Relaxed structures from a DFT study of an O dangling bond (backed by one Si) near the interface of SiO2 on Si0.75Ge0.25(110) strained to Si

They can include metastable forms and reference structures, such as a clean host or a free molecule. Learned potentials proposed many of the starting structures, and made any amorphous part.

A reaction's end (Ge24H6O73Si128), relaxed in r2SCAN:
231
Lattice="10.8886 0 0 0 11.5491 0 -0.1192 0.8476 31.2664" pbc="T T T"
Si 1.512 4.103 0.543
Si 1.496 0.33 0.616
Si 7.937 2.166 0.63
Si 7.972 6.084 0.629
Si 2.866 6.044 0.676
Si 1.467 7.907 0.651
Si 2.73 9.889 0.701
Si 6.637 0.221 0.848
Si 2.903 2.209 0.769
Si 6.688 4.141 0.833
Si 6.716 8.042 0.839
Si 8.079 9.941 0.803
Si 0.008 0.309 2.503
Si 9.499 2.207 2.452
Si 0.023 4.126 2.453
Si 9.499 6.03 2.462
Ge 0.02 7.956 2.569
Si 9.544 9.93 2.618
Si 4.032 6.053 2.709
Si 3.992 9.911 2.69
Si 5.351 0.253 2.778
Si 4.048 2.187 2.784
Ge 5.406 4.128 2.806
Ge 5.399 8.001 2.79
Si 1.241 0.275 4.539
Si 8.164 2.198 4.462
Si 1.288 4.164 4.487
Si 8.204 6.048 4.491
Si 6.787 0.294 4.613
Ge 2.616 2.204 4.643
Si 2.671 6.051 4.6
Si 1.302 7.948 4.608
Ge 2.647 9.906 4.632
Ge 8.187 9.908 4.598
Si 6.859 4.133 4.655
Si 6.827 7.95 4.668
Si 10.853 0.249 6.506
Ge 9.468 2.173 6.477
Ge -0.018 4.154 6.491
Si 4.082 6.046 6.502
Si 9.498 6.091 6.463
Si -0.024 7.983 6.548
Si 5.46 0.261 6.556
Ge 4.078 2.211 6.589
Si 5.472 4.148 6.552
Si 5.436 7.975 6.567
Si 4.083 9.902 6.559
Si 9.514 9.893 6.577
Ge 8.125 6.065 8.421
Ge 1.346 0.27 8.469
Si 6.791 0.269 8.487
Si 2.703 2.223 8.53
Si 8.127 2.193 8.465
Si 1.336 4.11 8.478
Si 6.776 4.105 8.491
Ge 2.719 6.053 8.471
Si 1.339 7.998 8.476
Si 6.75 8.008 8.522
Si 2.739 9.877 8.498
Si 8.147 9.901 8.495
Si 9.49 2.19 10.392
Si -0.011 4.088 10.408
Si 4.077 6.087 10.429
Ge 9.544 6.064 10.398
Si 0.019 8.021 10.431
Si 9.514 9.902 10.412
Si -0.033 11.822 10.436
Ge 5.407 11.817 10.443
Si 4.013 2.204 10.465
Ge 5.418 4.127 10.458
Si 5.431 7.989 10.477
Si 4.036 9.865 10.468
Si 8.135 2.194 12.322
Si 2.68 2.19 12.395
Si 1.32 4.104 12.351
Si 6.783 4.096 12.413
Ge 2.678 6.066 12.353
Ge 8.137 6.055 12.386
Si 1.309 8.021 12.408
Si 6.745 7.994 12.434
Si 2.709 9.902 12.418
Ge 8.164 9.901 12.386
Si 1.345 11.807 12.359
Si 6.777 11.836 12.401
Si 4.057 2.173 14.306
Ge 9.521 2.219 14.255
Si 5.427 4.074 14.333
Si 0.01 4.154 14.298
Ge 4.101 6.068 14.333
Si 9.531 6.065 14.311
Ge 0.017 11.783 14.349
Si 5.42 11.827 14.324
Si -0.026 7.982 14.357
Si 5.428 8.035 14.395
Si 4.032 9.921 14.39
Si 9.487 9.867 14.376
Si 1.457 4.101 16.158
Ge 8.081 6.055 16.203
Si 2.778 2.169 16.265
Ge 8.203 2.195 16.274
Si 6.741 4.093 16.272
Si 2.729 6.036 16.268
Si 8.081 9.91 16.264
Si 1.353 11.85 16.339
Si 6.757 11.829 16.256
Ge 1.307 7.974 16.368
Si 6.694 8.02 16.39
Si 2.713 9.924 16.38
Si 0.19 4.196 18.077
Si 9.518 5.942 18.062
Si 4.112 2.181 18.219
Si 9.666 2.327 18.186
Si 5.441 4.11 18.243
Si 4.034 5.992 18.209
Si 9.412 9.971 18.175
Si 5.455 11.8 18.215
Si 10.667 7.976 18.258
Si -0.033 11.813 18.268
Si 5.291 7.947 18.369
Si 4.006 9.976 18.384
H 3.188 2.168 19.393
O 8.626 2.754 19.396
O 8.599 5.507 19.367
O 1.046 4.339 19.496
O 6.441 11.742 19.536
O 6.383 4.109 19.605
O 3.099 5.997 19.565
O 8.526 10.104 19.567
O 0.858 11.585 19.635
O 6.105 7.678 19.8
O 3.132 10.275 19.764
Si 7.963 4.131 19.946
Si 1.912 5.343 20.437
Si 0.281 7.929 20.54
Si 7.428 10.867 20.468
Si 1.779 10.651 20.59
O 1.009 6.55 21.02
O 1.084 9.257 21.014
H 9.847 7.967 21.193
Si 6.112 8.198 21.327
O 6.645 9.726 21.309
O 8.271 4.133 21.507
O 8.093 11.9 21.517
O 2.514 4.517 21.675
O 4.63 8.223 21.999
O 1.982 11.47 21.958
O 6.993 7.222 22.298
O 3.122 2.11 22.597
O 4.969 3.999 22.584
Si 3.374 3.7 22.744
Si 7.714 0.845 23.01
O 6.622 2.028 23.01
Si 8.74 4.61 22.956
O 9.196 6.172 23.019
Si 2.105 0.988 23.164
O 9.988 3.731 23.455
Si 8.109 7.286 23.489
O 0.728 1.701 23.636
Si 6.1 3.428 23.611
Si 4.45 8.345 23.606
O 8.423 8.88 23.661
O 9.05 1.287 23.775
O 7.388 4.384 23.843
O 7.028 11.179 23.792
O 3.205 9.283 23.98
Si 10.23 2.301 24.179
O 4.131 6.87 24.217
O 5.824 8.938 24.245
O 2.947 4.07 24.273
Si 7.233 9.724 24.415
O 2.698 11.783 24.474
H 0.366 9.224 24.849
O 0.789 10.085 24.83
Si 2.388 10.27 24.974
O 5.352 3.28 25.051
O 7.833 6.862 25.05
Si 3.905 3.81 25.564
O 10.143 2.545 25.787
Si 3.622 6.707 25.752
O 2.018 6.971 25.85
O 7.594 9.931 25.977
O 10.302 7.175 26.116
O 9.091 4.896 26.333
O 4.013 5.243 26.32
Si 8.823 6.491 26.282
H 6.683 0.721 26.492
O 3.265 2.694 26.522
O 2.864 10.021 26.508
O 4.386 7.854 26.584
Si 0.816 7.045 26.926
Si 9.475 3.45 26.952
Si 6.772 10.903 27
O 5.307 10.292 27.192
Si 4.076 9.281 27.285
O 8.135 2.812 27.614
O 8.153 7.052 27.637
O 1.379 1.319 27.791
Si 2.655 2.29 27.949
O 0.882 5.764 27.881
O 1.019 8.312 27.894
O 10.482 3.591 28.216
O 7.481 10.889 28.454
O 9.869 12.042 28.548
O 2.182 3.639 28.721
O 9.689 9.439 28.708
O 3.745 1.494 28.846
Si 0.798 4.471 28.824
O 3.856 8.891 28.846
O 7.388 4.964 28.92
Si 7.46 3.365 28.982
Si 7.436 6.563 28.992
Si 0.543 12.136 28.961
O 5.936 2.85 29.069
O 5.929 7.16 29.079
Si 0.363 9.194 29.06
O 1.117 10.628 29.129
Si 8.939 10.824 29.095
Si 4.771 7.998 29.848
Si 4.809 2.074 29.915
O 8.313 2.919 30.301
O 8.327 6.991 30.291
O 0.664 1.345 30.39
O 0.554 4.88 30.37
O 0.48 8.524 30.525
O 3.791 6.987 30.652
O 8.874 10.915 30.702
O 5.527 0.913 30.78
H 3.558 10.753 30.831
O 4.008 3.061 30.916
O 5.517 9.013 30.86
H 5.594 5.037 30.982

A reaction's end (Ge24H6O73Si128), relaxed in r2SCAN:
231
Lattice="10.8886 0 0 0 11.5491 0 -0.1192 0.8476 31.2664" pbc="T T T"
Si 1.5 4.1 0.543
Si 1.505 0.331 0.615
Si 7.937 2.162 0.64
Si 7.963 6.086 0.627
Si 1.469 7.906 0.626
Si 2.855 6.034 0.69
Si 2.732 9.887 0.697
Si 2.902 2.216 0.776
Si 6.689 4.138 0.835
Si 6.704 8.043 0.82
Si 8.073 9.944 0.793
Si 6.629 0.221 0.855
Si 0.006 0.304 2.498
Si 9.497 2.203 2.459
Si 0.014 4.123 2.453
Si 9.494 6.031 2.459
Ge 0.019 7.955 2.552
Si 9.537 9.926 2.612
Si 4.027 6.055 2.718
Si 3.988 9.91 2.69
Si 5.346 0.254 2.784
Si 4.048 2.19 2.79
Ge 5.404 4.131 2.808
Ge 5.397 8.002 2.781
Si 1.238 0.273 4.537
Si 8.16 2.196 4.466
Si 1.284 4.164 4.486
Si 8.202 6.049 4.49
Si 6.785 0.292 4.617
Ge 2.612 2.203 4.644
Si 2.666 6.051 4.606
Si 1.296 7.948 4.6
Ge 2.643 9.904 4.632
Ge 8.186 9.907 4.597
Si 6.858 4.134 4.657
Si 6.823 7.951 4.662
Si 10.851 0.248 6.507
Ge 9.467 2.173 6.479
Ge -0.02 4.154 6.492
Si 4.08 6.046 6.506
Si 9.496 6.092 6.463
Si -0.026 7.983 6.545
Si 5.457 0.26 6.559
Ge 4.075 2.211 6.59
Si 5.47 4.147 6.554
Si 5.434 7.975 6.564
Si 4.08 9.901 6.559
Si 9.512 9.893 6.577
Ge 8.124 6.065 8.422
Ge 1.345 0.27 8.47
Si 6.79 0.268 8.488
Si 2.703 2.224 8.532
Si 8.126 2.192 8.467
Si 1.335 4.11 8.478
Si 6.775 4.105 8.493
Ge 2.718 6.053 8.475
Si 1.337 7.998 8.475
Si 6.749 8.009 8.52
Si 2.738 9.877 8.499
Si 8.147 9.901 8.496
Si 9.489 2.19 10.394
Si -0.011 4.088 10.409
Si 4.078 6.087 10.431
Ge 9.543 6.064 10.399
Si 0.019 8.021 10.432
Si 9.515 9.902 10.413
Si -0.032 11.823 10.44
Ge 5.407 11.818 10.445
Si 4.013 2.204 10.468
Ge 5.419 4.127 10.462
Si 5.431 7.989 10.476
Si 4.036 9.866 10.468
Si 8.136 2.194 12.324
Si 2.683 2.19 12.4
Si 1.321 4.104 12.352
Si 6.784 4.096 12.419
Ge 2.68 6.066 12.356
Ge 8.137 6.055 12.387
Si 1.311 8.022 12.41
Si 6.747 7.995 12.434
Si 2.71 9.903 12.419
Ge 8.165 9.901 12.387
Si 1.346 11.808 12.365
Si 6.778 11.837 12.402
Si 4.059 2.174 14.313
Ge 9.524 2.219 14.257
Si 5.432 4.075 14.344
Si 0.012 4.154 14.299
Ge 4.102 6.067 14.337
Si 9.533 6.066 14.312
Si 5.423 11.828 14.326
Si -0.024 7.982 14.36
Si 5.428 8.034 14.393
Si 4.035 9.923 14.39
Si 9.49 9.868 14.376
Ge 0.02 11.784 14.359
Si 1.457 4.1 16.159
Ge 8.091 6.06 16.209
Si 2.78 2.169 16.273
Ge 8.209 2.196 16.279
Si 6.748 4.096 16.284
Si 2.73 6.035 16.271
Si 8.082 9.907 16.261
Si 6.763 11.831 16.256
Ge 1.311 7.975 16.372
Si 6.695 8.019 16.387
Si 2.716 9.925 16.38
Si 1.353 11.849 16.355
Si 0.191 4.196 18.078
Si 9.53 5.951 18.071
Si 4.119 2.184 18.225
Si 9.669 2.326 18.194
Si 4.032 5.992 18.213
Si 9.404 9.963 18.176
Si 5.462 11.804 18.213
Si 5.448 4.115 18.258
Si 10.685 7.987 18.276
Si -0.041 11.803 18.284
Si 5.292 7.945 18.362
Si 4.014 9.981 18.378
H 3.196 2.162 19.4
O 8.622 2.759 19.394
O 8.599 5.517 19.367
O 1.05 4.335 19.496
O 6.443 11.742 19.538
O 6.389 4.12 19.622
O 3.095 6.006 19.57
O 8.507 10.077 19.562
O 0.825 11.536 19.665
O 6.107 7.666 19.795
O 3.141 10.296 19.757
Si 7.972 4.139 19.952
Si 1.913 5.337 20.439
Si 7.423 10.858 20.466
Si 0.309 7.937 20.562
Si 1.798 10.649 20.606
O 1.007 6.539 21.034
O 1.182 9.218 21.075
H 9.878 8.015 21.216
Si 6.1 8.193 21.315
O 6.622 9.723 21.306
O 8.311 4.143 21.505
O 8.106 11.879 21.511
O 2.517 4.511 21.674
O 4.595 8.229 21.965
O 2.009 11.47 21.969
O 6.923 7.22 22.334
O 3.141 2.107 22.601
O 4.974 4.017 22.57
Si 3.384 3.698 22.741
O 6.64 2.053 22.949
Si 7.73 0.868 22.99
Si 8.756 4.631 22.96
O 9.17 6.207 23.014
Si 2.126 0.987 23.186
H 2.263 8.98 23.335
O 10.012 3.768 23.471
Si 8.071 7.298 23.507
O 0.755 1.721 23.648
Si 6.112 3.435 23.584
Si 4.441 8.336 23.566
O 9.066 1.329 23.737
O 8.308 8.901 23.655
O 7.394 4.395 23.828
O 7.021 11.236 23.801
O 3.045 9.255 23.854
Si 10.249 2.321 24.177
O 4.109 6.895 24.205
O 5.684 9.084 24.247
O 2.964 4.077 24.269
Si 7.168 9.776 24.422
O 2.759 11.786 24.483
O 0.714 10.004 24.848
O 5.368 3.264 25.024
O 7.791 6.865 25.059
Si 2.171 10.384 25.098
Si 3.932 3.808 25.551
O 10.142 2.55 25.785
Si 3.623 6.704 25.758
O 2.026 6.943 25.84
O 7.502 9.942 25.989
O 10.276 7.12 26.104
O 9.02 4.875 26.321
O 4.065 5.247 26.296
Si 8.796 6.478 26.282
H 6.567 0.72 26.507
O 3.292 2.705 26.521
O 2.925 10.041 26.489
O 4.396 7.863 26.56
Si 9.464 3.451 26.949
Si 0.797 7.076 26.887
Si 6.727 10.917 27.042
Si 4.067 9.261 27.314
O 5.307 10.257 27.356
O 8.146 2.786 27.632
O 8.132 7.049 27.637
O 1.392 1.342 27.777
O 1.007 8.354 27.838
Si 2.663 2.318 27.945
O 0.888 5.821 27.894
O 10.484 3.632 28.196
O 7.504 10.957 28.455
O 9.89 12.073 28.556
O 2.184 3.674 28.697
O 9.69 9.468 28.713
Si 0.801 4.512 28.807
O 3.792 8.804 28.849
O 3.741 1.517 28.852
O 7.41 4.951 28.93
Si 7.473 3.352 28.995
Si 7.429 6.551 28.994
Si 0.371 9.213 29.026
Si 0.566 12.154 28.951
O 5.944 2.852 29.083
O 5.912 7.124 29.081
O 1.135 10.643 29.11
Si 8.957 10.859 29.096
Si 4.807 2.086 29.924
Si 4.752 7.957 29.852
O 8.322 2.907 30.316
O 8.317 6.995 30.29
O 0.697 1.36 30.382
O 0.555 4.885 30.365
O 0.506 8.528 30.487
O 3.801 6.942 30.684
O 8.882 10.942 30.707
O 5.512 0.92 30.792
O 5.502 8.996 30.84
H 3.565 10.755 30.83
O 4.004 3.078 30.921
H 5.598 5.025 30.984

A reaction's end (Ge24H6O73Si128), relaxed in r2SCAN:
231
Lattice="10.8886 0 0 0 11.5491 0 -0.1192 0.8476 31.2664" pbc="T T T"
Si 1.508 4.105 0.54
Si 1.496 0.331 0.617
Si 7.934 2.164 0.635
Si 7.968 6.084 0.628
Si 1.466 7.908 0.643
Si 2.862 6.044 0.68
Si 2.728 9.89 0.701
Si 2.9 2.213 0.771
Si 6.685 4.14 0.834
Si 6.714 8.041 0.838
Si 8.077 9.941 0.802
Si 6.632 0.219 0.85
Si 0.006 0.309 2.503
Si 9.497 2.207 2.455
Si 0.02 4.126 2.451
Si 9.497 6.031 2.46
Ge 0.017 7.957 2.563
Si 9.541 9.931 2.618
Si 4.03 6.054 2.712
Si 3.989 9.911 2.691
Si 5.348 0.254 2.78
Si 4.046 2.188 2.786
Ge 5.404 4.129 2.808
Ge 5.397 8.002 2.79
Si 1.239 0.276 4.54
Si 8.162 2.199 4.464
Si 1.286 4.164 4.486
Si 8.202 6.049 4.49
Si 6.785 0.295 4.615
Ge 2.614 2.205 4.643
Si 2.668 6.052 4.601
Si 1.299 7.949 4.605
Ge 2.645 9.906 4.633
Ge 8.185 9.909 4.599
Si 6.857 4.134 4.656
Si 6.825 7.951 4.668
Si 10.851 0.25 6.507
Ge 9.467 2.175 6.478
Ge -0.02 4.155 6.492
Si 4.08 6.047 6.503
Si 9.497 6.092 6.463
Si -0.026 7.984 6.546
Si 5.457 0.262 6.558
Ge 4.076 2.213 6.589
Si 5.47 4.149 6.553
Si 5.434 7.976 6.567
Si 4.081 9.903 6.56
Si 9.512 9.895 6.577
Ge 8.124 6.066 8.421
Ge 1.345 0.272 8.469
Si 6.79 0.27 8.488
Si 2.702 2.225 8.531
Si 8.126 2.194 8.466
Si 1.335 4.111 8.478
Si 6.774 4.107 8.491
Ge 2.717 6.054 8.472
Si 1.337 8 8.475
Si 6.749 8.01 8.522
Si 2.738 9.879 8.499
Si 8.146 9.902 8.496
Si 9.489 2.192 10.393
Si -0.012 4.09 10.408
Si 4.076 6.089 10.43
Ge 9.543 6.066 10.398
Si 0.018 8.023 10.431
Si 9.514 9.904 10.412
Si -0.034 11.824 10.437
Ge 5.406 11.819 10.445
Si 4.012 2.206 10.466
Ge 5.418 4.129 10.459
Si 5.43 7.991 10.477
Si 4.036 9.867 10.469
Si 8.135 2.196 12.323
Si 2.68 2.192 12.397
Si 1.319 4.105 12.352
Si 6.783 4.098 12.414
Ge 2.677 6.068 12.353
Ge 8.137 6.057 12.386
Si 1.309 8.024 12.408
Si 6.745 7.997 12.434
Si 2.708 9.904 12.419
Ge 8.164 9.903 12.386
Si 1.345 11.81 12.36
Si 6.777 11.838 12.402
Si 4.058 2.176 14.307
Ge 9.52 2.22 14.257
Si 5.428 4.077 14.334
Si 0.009 4.155 14.3
Ge 4.101 6.07 14.333
Si 9.53 6.067 14.312
Si 5.42 11.83 14.325
Si -0.027 7.985 14.356
Si 5.428 8.037 14.395
Si 4.033 9.924 14.392
Si 9.487 9.87 14.376
Ge 0.018 11.785 14.351
Si 1.458 4.103 16.159
Ge 8.081 6.059 16.204
Si 2.78 2.172 16.267
Ge 8.201 2.196 16.277
Si 6.741 4.095 16.273
Si 2.731 6.038 16.268
Si 8.08 9.913 16.264
Si 6.752 11.83 16.261
Si 1.355 11.852 16.342
Ge 1.311 7.977 16.365
Si 6.693 8.023 16.39
Si 2.715 9.927 16.383
Si 0.192 4.199 18.078
Si 9.521 5.945 18.062
Si 4.112 2.185 18.222
Si 9.666 2.331 18.187
Si 5.444 4.113 18.245
Si 4.036 5.995 18.209
Si 9.413 9.974 18.172
Si 5.451 11.8 18.223
Si 10.671 7.98 18.254
Si -0.033 11.817 18.268
Si 5.294 7.949 18.369
Si 4.001 9.974 18.393
H 3.186 2.175 19.395
O 8.628 2.758 19.398
O 8.602 5.512 19.368
O 1.047 4.343 19.498
O 6.443 11.745 19.54
O 6.386 4.114 19.607
O 3.1 6.001 19.564
O 8.53 10.107 19.565
O 0.852 11.585 19.641
O 6.117 7.679 19.795
O 3.115 10.258 19.772
Si 7.965 4.136 19.948
Si 1.916 5.345 20.437
Si 0.275 7.925 20.536
Si 7.432 10.869 20.468
Si 1.766 10.648 20.597
O 1.013 6.554 21.021
O 1.055 9.262 21.038
H 9.835 7.95 21.177
Si 6.125 8.195 21.323
O 6.65 9.727 21.307
O 8.275 4.138 21.507
O 8.101 11.898 21.518
O 2.521 4.52 21.674
O 4.644 8.214 21.995
O 1.959 11.461 21.972
O 7.012 7.224 22.29
O 3.12 2.108 22.584
O 4.976 3.99 22.58
Si 3.38 3.699 22.74
Si 7.722 0.841 23.012
O 6.634 2.025 23.014
Si 8.744 4.611 22.959
O 9.207 6.17 23.025
Si 2.111 0.991 23.168
O 9.989 3.723 23.453
Si 8.12 7.286 23.49
Si 6.106 3.425 23.612
Si 4.466 8.34 23.603
O 0.734 1.696 23.652
O 8.441 8.882 23.658
O 9.064 1.271 23.775
O 7.391 4.385 23.842
O 7.036 11.173 23.79
O 3.232 9.299 23.965
Si 10.232 2.299 24.186
O 4.135 6.87 24.214
O 5.842 8.927 24.242
H 0.413 9.591 24.156
O 2.953 4.062 24.269
Si 7.247 9.719 24.418
O 2.708 11.778 24.469
O 5.356 3.274 25.05
O 7.824 6.865 25.046
O 0.827 9.93 24.952
Si 2.411 10.261 24.978
Si 3.911 3.808 25.563
Si 3.618 6.704 25.747
O 10.137 2.544 25.791
O 2.017 6.954 25.835
O 7.605 9.93 25.979
O 10.286 7.148 26.117
O 9.054 4.883 26.325
O 4.024 5.242 26.313
Si 8.81 6.483 26.281
O 3.268 2.694 26.522
O 2.883 10.049 26.514
H 6.678 12.262 26.49
O 4.374 7.857 26.579
Si 0.81 7.062 26.902
Si 9.467 3.451 26.954
Si 6.779 10.896 27.003
O 5.322 10.272 27.205
Si 4.077 9.28 27.291
O 8.137 2.8 27.625
O 8.134 7.047 27.633
O 1.375 1.329 27.79
Si 2.652 2.3 27.949
O 0.889 5.79 27.882
O 1.024 8.329 27.871
O 10.48 3.614 28.209
O 7.488 10.894 28.456
O 9.871 12.045 28.552
O 2.18 3.652 28.712
O 9.693 9.441 28.711
O 3.738 1.5 28.849
Si 0.8 4.494 28.814
O 3.849 8.887 28.849
O 7.388 4.958 28.926
Si 7.46 3.359 28.989
Si 7.428 6.558 28.992
Si 0.371 9.197 29.045
Si 0.546 12.141 28.96
O 5.935 2.847 29.073
O 5.92 7.15 29.082
O 1.123 10.633 29.125
Si 8.945 10.825 29.097
Si 4.804 2.075 29.918
Si 4.766 7.994 29.85
O 8.313 2.915 30.308
O 8.32 6.991 30.289
O 0.667 1.349 30.39
O 0.555 4.887 30.366
O 0.495 8.522 30.509
O 3.788 6.983 30.658
O 8.876 10.916 30.706
O 5.519 0.914 30.785
H 3.559 10.755 30.832
O 4.005 3.065 30.918
O 5.514 9.01 30.859
H 5.591 5.034 30.985

A reaction's end (Ge24H6O73Si128), relaxed in r2SCAN:
231
Lattice="10.8886 0 0 0 11.5491 0 -0.1192 0.8476 31.2664" pbc="T T T"
Si 1.499 4.115 0.529
Si 1.467 0.328 0.602
Si 7.913 2.165 0.636
Si 7.949 6.082 0.625
Si 1.432 7.911 0.642
Si 2.847 6.058 0.663
Si 2.703 9.889 0.692
Si 2.876 2.21 0.758
Si 6.664 4.14 0.835
Si 6.694 8.043 0.822
Si 8.059 9.941 0.811
Si 6.614 0.219 0.856
Si 9.484 2.209 2.45
Si 0.009 4.129 2.442
Si -0.008 0.309 2.499
Si 9.481 6.032 2.457
Ge 0.004 7.956 2.572
Si 9.529 9.93 2.621
Si 4.012 6.061 2.7
Si 3.972 9.91 2.68
Si 5.329 0.255 2.781
Si 4.024 2.187 2.776
Ge 5.381 4.13 2.805
Ge 5.384 8.003 2.78
Si 1.229 0.276 4.535
Si 8.15 2.201 4.459
Si 1.275 4.167 4.479
Si 8.189 6.049 4.487
Si 6.774 0.296 4.611
Ge 2.602 2.205 4.64
Si 2.659 6.053 4.597
Si 1.29 7.949 4.609
Ge 2.635 9.906 4.628
Ge 8.174 9.91 4.601
Si 6.843 4.135 4.65
Si 6.814 7.952 4.66
Si 10.845 0.25 6.503
Ge 9.46 2.176 6.473
Ge -0.026 4.157 6.487
Si 4.075 6.048 6.5
Si 9.489 6.093 6.459
Si 10.856 7.984 6.55
Si 5.452 0.263 6.555
Ge 4.069 2.213 6.583
Si 5.464 4.149 6.552
Si 5.428 7.976 6.563
Si 4.076 9.904 6.555
Si 9.506 9.895 6.577
Ge 8.122 6.066 8.42
Ge 1.343 0.272 8.464
Si 6.79 0.27 8.483
Si 2.7 2.225 8.527
Si 8.125 2.195 8.464
Si 1.333 4.112 8.473
Si 6.773 4.106 8.488
Ge 2.717 6.054 8.473
Si 1.336 8 8.476
Si 6.747 8.01 8.518
Si 2.737 9.879 8.497
Si 8.144 9.902 8.497
Si 9.492 2.192 10.39
Si -0.008 4.091 10.405
Si 4.08 6.089 10.431
Ge 9.546 6.067 10.395
Si 0.022 8.022 10.434
Si 9.517 9.903 10.413
Si -0.031 11.823 10.433
Ge 5.411 11.819 10.44
Si 4.016 2.206 10.46
Ge 5.422 4.129 10.458
Si 5.434 7.991 10.476
Si 4.04 9.867 10.465
Si 8.145 2.197 12.325
Si 1.328 4.107 12.346
Si 2.687 2.191 12.391
Si 6.792 4.1 12.412
Ge 2.688 6.068 12.361
Ge 8.146 6.059 12.385
Si 1.317 8.023 12.412
Si 6.752 7.995 12.433
Si 2.717 9.902 12.419
Ge 8.172 9.901 12.389
Si 1.353 11.807 12.352
Si 6.787 11.838 12.394
Si 4.07 2.176 14.298
Ge 9.542 2.223 14.255
Si 5.439 4.077 14.333
Si 0.027 4.162 14.296
Ge 4.11 6.071 14.348
Si 9.545 6.07 14.309
Ge 0.031 11.781 14.343
Si 5.431 11.827 14.312
Si -0.008 7.985 14.368
Si 5.44 8.034 14.397
Si 4.045 9.92 14.392
Si 9.499 9.866 14.38
Si 1.479 4.115 16.154
Ge 8.1 6.054 16.203
Si 6.779 11.832 16.234
Si 2.788 2.177 16.252
Ge 8.226 2.194 16.275
Si 6.763 4.09 16.265
Si 2.758 6.048 16.302
Si 8.094 9.905 16.269
Si 1.377 11.849 16.325
Ge 1.325 7.981 16.388
Si 6.707 8.014 16.394
Si 2.743 9.927 16.395
Si 0.212 4.19 18.07
Si 9.539 5.936 18.062
Si 4.121 2.191 18.201
Si 9.696 2.318 18.184
Si 5.472 4.103 18.236
Si 9.428 9.97 18.18
Si -0.006 11.8 18.246
Si 5.485 11.831 18.186
Si 4.075 5.989 18.251
Si 10.68 7.969 18.284
Si 5.339 7.952 18.4
Si 4.06 9.989 18.396
H 3.209 2.166 19.384
O 8.68 2.747 19.416
O 8.617 5.499 19.366
O 1.073 4.323 19.485
O 6.506 11.848 19.486
O 6.415 4.077 19.599
O 3.166 5.929 19.622
O 8.553 10.149 19.578
O 0.895 11.544 19.597
O 6.206 7.725 19.816
O 3.204 10.307 19.779
Si 7.992 4.118 19.944
Si 7.455 10.96 20.436
Si 1.947 5.284 20.46
Si 0.35 7.904 20.56
Si 1.825 10.649 20.578
O 1.059 6.511 21.03
O 1.179 9.226 20.985
H 9.934 7.968 21.253
Si 6.213 8.293 21.325
O 6.616 9.855 21.271
O 8.28 4.15 21.51
O 8.123 11.968 21.511
O 2.497 4.403 21.689
O 1.969 11.498 21.924
O 4.773 8.165 22.046
O 7.267 7.478 22.288
O 4.962 3.948 22.595
O 3.167 2.03 22.743
Si 3.369 3.631 22.79
Si 7.76 0.856 23.023
Si 8.742 4.586 22.971
O 6.672 2.031 23.085
O 9.285 6.13 23.054
Si 2.087 0.909 23.22
O 9.951 3.681 23.483
Si 8.27 7.281 23.525
O 0.739 1.72 23.635
Si 6.097 3.433 23.64
Si 4.528 8.309 23.648
O 9.089 1.218 23.827
O 7.362 4.437 23.827
O 7.098 11.135 23.757
O 8.725 8.946 23.87
O 3.305 9.247 24.003
Si 10.248 2.267 24.217
O 5.99 8.857 24.24
H 9.671 9.197 24.2
O 2.96 4.082 24.301
O 4.237 6.826 24.253
Si 7.269 9.77 24.526
O 2.523 11.606 24.501
O 0.642 9.627 24.67
Si 2.132 10.041 24.906
O 7.878 6.904 25.049
O 5.362 3.285 25.083
Si 3.907 3.806 25.597
O 10.146 2.525 25.819
Si 3.662 6.693 25.774
O 2.063 6.953 25.856
O 10.3 7.1 26.108
O 7.588 10.007 26.068
O 9.023 4.852 26.319
Si 8.831 6.453 26.307
O 4.036 5.229 26.365
O 3.26 2.676 26.535
O 2.72 9.887 26.467
H 6.616 0.769 26.559
O 4.425 7.856 26.587
Si 0.83 7.045 26.892
Si 9.454 3.428 26.97
O 5.207 10.332 27.135
Si 6.677 10.951 27.072
Si 3.985 9.281 27.24
O 8.117 2.783 27.629
O 8.134 7.029 27.636
O 1.341 1.308 27.792
O 0.911 5.739 27.833
O 0.955 8.271 27.92
Si 2.627 2.266 27.953
O 10.45 3.613 28.231
O 7.395 10.902 28.519
O 9.816 12.035 28.539
O 2.158 3.612 28.729
O 9.619 9.435 28.711
Si 0.795 4.481 28.808
O 3.831 8.902 28.82
O 3.713 1.467 28.857
O 7.344 4.948 28.907
Si 7.429 3.349 28.985
Si 7.404 6.546 28.991
Si 0.495 12.122 28.952
O 5.91 2.822 29.063
O 5.908 7.162 29.072
Si 0.297 9.178 29.056
O 1.056 10.611 29.119
Si 8.885 10.826 29.107
Si 4.745 8.014 29.823
Si 4.781 2.058 29.918
O 8.284 2.918 30.307
O 8.303 6.967 30.286
O 0.619 1.329 30.384
O 0.552 4.909 30.352
O 0.415 8.534 30.536
O 3.769 7.005 30.64
O 8.858 10.926 30.715
O 5.501 0.905 30.792
O 5.5 9.023 30.84
H 3.53 10.748 30.819
O 3.988 3.058 30.912
H 5.573 5.035 30.983
